## 1,2,4-triazole adsorbed on Ru(0001), with a full layer of H in fcc hollows, intact molecule, surface coverage 0.99 nm^-2
r2SCAN+rVV10 results
shortest bond from adsorbate N to surface Ru: 2.36 Å
largest change in C-N bond length on adsorption: -0.010 Å
largest change in N-H bond length on adsorption: 0.010 Å
largest change in d(N–N) from the free to the adsorbed molecule: -0.003 Å